Calculated properties

r²SCAN+rVV10 run on OsSi₄P₄ [P1, triclinic] finished: total magnetic moment per atom = 0.00 Bohr magnetons per atom
r²SCAN+rVV10 run on 2H-NbLiS₂ [P6₃/mmc, hexagonal], (0001) slab, against: TiO2 finished: ionisation potential from a semi-local functional = 2.00 eV, semilocal electron affinity χ = E_vac − EC = 1.10 eV
DFT-PBE run on Cu₄LaSr₂ [R3̄m, rhombohedral] finished: calculated energy gap = 0.00 eV
DFT-r2SCAN run on Ga₂Zr₅Si [Cmcm, orthorhombic] finished: cell volume per atom = 20.0 A^3/atom
DFT-HSE06 run on CeSrN₂ [R3̄m, rhombohedral] finished: calculated Eg (direct) = 2.05 eV, mass density = 6.32 g cm⁻³
VASP (PBE, rigid bands) run on H–Si₂–Br film compressed by 1.5% and hole-doped to 8×10¹² cm⁻² finished: Stark contribution to the band-gap shift = -38 meV, gate bias voltage = -0.527 V, capacitance-equivalent oxide thickness = 1.73 nm
r²SCAN+rVV10 run on delta-WC, (101̄0) slab finished: E_surf = 4.35 J m-2; vs experimental value: WC (P-6m2): mean surface energy 2.8 J/m²
band alignment (HSE06, as a correction to r²SCAN) run on InScF₆ [R3̄, rhombohedral], (011̄2) slab, against: InP finished: conduction-band discontinuity ΔEC with respect to InP (HSE06 hybrid functional) = 0.31 eV, hole barrier height Φh from InP (HSE06) = 6.71 eV, HSE06 min(CBO, VBO) vs. InP = 0.31 eV
DFT-HSE06 run on Pb3TiO6 [I4mm] finished: calculated Eg (direct) = 2.60 eV
DFT-r2SCAN run on Ga₅CoGd [P4/mmm, tetragonal] finished: maximum local moment m_max = 7.08 μB, μ_0M_s = 0.00 T, absolute spin polarisation at the Fermi level = 0.0 %, lowest energy among non-FM spin configurations, referenced to FM = -21 meV per magnetic atom
DFT-r2SCAN run on TiZr₂HgS₆ [P3m1, trigonal] finished: mass density = 4.33 g cm⁻³, energy above the lowest-energy combination of other phases = 36 meV/atom, E_coh per atom = 4.91 eV/atom, Fermi-level density of states = 0.11 per eV per atom
r²SCAN+rVV10 run on Cs3CdCl5 [I4/mcm] finished: total magnetic moment per atom = 0.00 Bohr magnetons per atom
r²SCAN+rVV10 run on NbS₂Cl₂ [C2/m, monoclinic] finished: total magnetic moment per atom = 0.00 Bohr magnetons per atom
DFT-r2SCAN run on Ac2OsSiAs [P4/nmm] finished: mass density = 9.02 g cm⁻³, energy above the lowest-energy combination of other phases = 32 meV/atom, E_coh per atom = 5.59 eV/atom, Fermi-level density of states = 0.41 per eV per atom
VASP (PBEsol with hybrid band edges) run on ZnO with dopant densities of 10^16.3 cm⁻³ for Li and 10^16 cm⁻³ for Bi after growth at 600 °C with anion share 1 finished: Fermi level at 300 K = 1.09 eV, acceptor depth = 0.400 eV, log10 concentration at the solubility limit (at./cm³) = 17.84, chemical potential excess over saturation = -0.177 eV
DFT-HSE06 run on Cs2NaYCl6 [Fm-3m] finished: calculated energy gap = 6.52 eV
DFT-r2SCAN run on NiGaSi [F-43m] finished: cell volume per atom = 13.8 A^3/atom
r²SCAN+rVV10 run on WAg₂S₄ [I4̄2m, tetragonal] finished: ΔHf = -0.35 eV/atom
DFT-r2SCAN run on AlNiNd [Pnma, orthorhombic] finished: ΔHf = -0.51 eV/atom
the learned potential PET-MAD, at its own relaxed structure and not DFT's run on ZrSbF₇ [P2₁, monoclinic] finished: volume after relaxation with a machine-learning potential only = 16.07 A^3/atom, formation energy from geometry optimization with a machine learning interatomic potential alone = -3.288 eV/atom, E_hull (ML potential only, no DFT relaxation) = 62 meV/atom
rev-vdW-DF2 run on TlAl4P3S2 [P-4m2] finished: total magnetic moment per atom = 0.00 Bohr magnetons per atom
DFT-r2SCAN run on BaTaAsO5 [Pnma], (001) surface finished: ionization energy = 5.92 eV
VASP (PBEsol with hybrid band edges) run on BAs, doped with 10^19.42 cm⁻³ Be, grown at 775 °C with anion share 0.5 and 10^−3 bar of hydrogen, annealed at 575 °C finished: log10 of the hole concentration in cm⁻³ = 19.42, acceptor depth = 0.0474 eV, log₁₀ of the charge carried by compensating defects in e per cm³ = 12.01, chemical potential excess over saturation = 0.231 eV
HSE (33% exact exchange) defect energies in mass action run on SnS with 10^19.7 thallium dopant atoms per cubic centimetre, synthesized at 700 °C with the anion share set to 0.9 (remark: in holes, at the solubility limit) finished: base-10 logarithm of the doping limit per cm³ = 20.22